Calculated properties

Q: What does ωB97X-D3(BJ) give for the reactant complex of the gas-phase abstraction Ru(Me-amd)2(CO)2 + OH → Ru(CH3NC(CH3)NCH2)(Me-amd)(CO)2 + H2O (doublet; Me-amd: N,N'-dimethylacetamidinate)?
A: The scissile C–H bond distance is 1.10 Å, the MBO(C–H) for the bond broken during the reaction is 0.94, the O–H separation for the bond created by the reaction is 2.69 Å and the O–H Mayer BO (bond made in the reaction) is 0.00.

Task: estimate the r2SCAN+rVV10 result for a surface W atom (bonded to 10 W, and to Mo of the adsorbate; level with the adsorbate-free surface's top heavy atom) beside reacted Mo(NtBu)2(NMe2)2 (split into C10H24MoN3 (on W) and C2H6N (on W)) on pristine tungsten (110) substrate (coverage 0.67 per nm²) (remark: other products may be lower).
Answer: shortest W-W bond distance 2.68 Å, longest W–W bond 3.29 Å and interatomic distance of the W-Mo bond (substrate to adsorbate) 2.66 Å

Task: estimate the PBEsol on rescaled r2SCAN geometries (VASP) result for O on As's site at the coherent twin boundary on (111) in BAs (F-43m) (a rotation twin, charge +1, relative to its site in the bulk on the polar fault's lower-energy side) (remark: not checked against measurements; uncertain by about 0.005 eV from the potential step across the fault).
Answer: E_seg (hexagonal stacking, 1.1 Å from the fault midplane toward the cation face) -0.004 eV and site energy E_site in cubic (ABC) stacking at a distance of 1.7 Å from the central plane of the fault in the anion-face direction 0.058 eV

Q: What does harmonic transition-state theory on rev-vdW-DF2 give for Rh–acac bond scission in Rh(acac)(CO)2* yielding Rh(CO)2* + acac* on Rh(111) precovered by 15.9 Zn per nm² (1.57 nm² cell, acac: acetylacetonate) (remark: this method missed its lab check on clean surfaces' barriers; the saddle is mainly another motion than the bond's breaking; may be too fast, as any rise to the separated fragments isn't counted)?
A: The log10 k_fwd (s⁻¹) at 200 °C is 11.8, the log10 k_fwd (s⁻¹) at 300 °C is 12.1, the log10 k_fwd (s⁻¹) at 400 °C is 12.3 and the log10 of the reaction probability per gas-surface collision at 300 °C is 0.0.